Calculated properties

- Al3Mo2Cu (space group #123): HSE06 hybrid DFT volume 15 Å³ per atom
- Mn5CuGe2 (space group Amm2), -3% uniaxial strain along [010], other dimensions held: r2SCAN meta-GGA mean distance to the nearest neighbour 2.590 Å, shortest distance from Ge to its first shell of neighbours 2.586 Å, longest distance from Ge to its first shell of neighbours 2.686 Å
- ScGeSbSe4 (space group #160), ε_biax = -0.8% in the (0001) plane: DFT-LDA volume 23 Å³ per atom
- HgAlNO (space group #51): DFT-LDA mean electron effective mass 0.57 electron masses
- FrAg2CuSe2 (space group C2/m): GAM (remark: without LO-TO splitting) highest zone-center phonon frequency 270 cm⁻¹
- TiZrPtS6 (space group #156), at a pressure of 2 GPa: r²SCAN+D3(BJ) lattice constant a 3.521 Å, lattice constant c 16.13 Å, density 5.048 g/cm³, mean distance to the nearest neighbour 2.448 Å, shortest distance from Ti to its first shell of neighbours 2.439 Å, longest distance from Ti to its first shell of neighbours 2.441 Å
- MoWAl6 (space group #12): DFT (PBEsol) largest spin moment on one atom 0.362 μB, spin polarisation near the Fermi level -0.02 %
- Zn2SSe (space group #8), [100] axis strained uniaxially by +0.5%: r2SCAN meta-GGA mean electron effective mass 0.16 electron masses
- FeGe2SeTe2 (space group C2/m): DFT (PBEsol) calculated band gap 0.0 eV
- PbAg2SnS4 (space group #23): AM05 (remark: doubtful: it relaxed to a cell whose proportions differ from the given one's by over 8%) calculated band gap 0.2 eV
- Zr2PdSi2 (space group Immm), at 3 GPa: DFT (PBEsol) density of states within about 0.2 eV of the Fermi level 0.614 states/eV per atom
- Al3BNP3 (space group #8): DFT-LDA calculated smallest direct gap 0.160 eV
- PdAgGa2 (space group #123): WC (remark: doubtful) mean Fermi velocity 8.582 10⁵ m/s
- VMo6Cr (space group #65): HISS calculated band gap 0.0 eV
- Ti3Al7 (space group C2/m), -2.4% biaxial strain in the (001) plane: DFT (PBEsol) density of states within about 0.2 eV of the Fermi level 0.472 states/eV per atom, energy relative to the unstrained cell 15.34 meV/atom, mean in-plane stress, positive in tension -6.396 GPa
- SrMg2P2O8 (space group P-3): HSE06 hybrid DFT calculated band gap 6.7 eV
- Ni2Ge2TeSe (space group P21), on the lattice of Pt2Ge2TeSe: PBEsol+DMFT largest lasting moment of a d shell in the paramagnet 0.065 μB, largest instantaneous moment of a d shell 1.042 μB, mass enhancement of the quasiparticles 1.212
- Cd2InSbO6 (space group #146), ε = +2.25% along [0001], all other strain components zero: MACE-MPA-0 (machine-learned potential) energy relative to the unstrained cell 3.432 meV/atom, uniaxial stress, positive in tension 3.702 GPa
- SrMn2Al9 (space group #191): DFT (PBE) net magnetic moment 0.2 μB per atom
- Co2Pt (space group #12), spin-polarized, FM: r2SCAN meta-GGA net magnetic moment 1.4 μB per atom
- Sb4TeSe3Cl4 (space group #156), ε_biax = -0.8% in the (0001) plane: HSE06+D3 volume 30 Å³ per atom
- RbPrTe2 (space group R-3m): DFT (PBEsol) net magnetic moment 0.5 μB per atom
- In2AlP3 (space group #12), ε_biax = +2.25% in the (001) plane: r2SCAN meta-GGA density of states within about 0.2 eV of the Fermi level 0.306 states/eV per atom, energy relative to the unstrained cell 6.478 meV/atom, mean in-plane stress, positive in tension 2.188 GPa
- ScTlSe2O8 (space group #164): MACE-MPA-0 (machine-learned potential) (remark: without LO-TO splitting) highest zone-center phonon frequency 904 cm⁻¹
- In3Al3S2Te4 (space group #8): MACE-MPA-0+D3(BJ) (machine-learned potential) formation energy -0.4 eV per atom
- Rb2TaNbO6 (space group #44), +3.38% shear deformation between [010] and [100]: WC mean electron effective mass 0.56 electron masses
- La4NiPdN4 (space group #65), ε_biax = +2.4% in the (001) plane: DFT (PBEsol) volume 18 Å³ per atom
- Nb2Pt (space group #140): WC density of states within about 0.2 eV of the Fermi level 0.954 states/eV per atom
- Ni2B (space group I4/mcm), +1% uniaxial strain along [001]: HSE06 hybrid DFT calculated band gap 0.0 eV [experiment: unstrained Ni2B (I4/mcm): band gap = 0 eV (metallic, no gap)]
- CsTmO2 (space group #166), lattice parameters set to RbTmO2 values: DFT (PBEsol) net magnetic moment 0.5 μB per atom
- In2CoNiSb2 (space group #160): RPA@r²SCAN formation energy -0.1 eV per atom
- LaFI2 (space group #194): PBEsol+D3(BJ) formation energy -3.0 eV per atom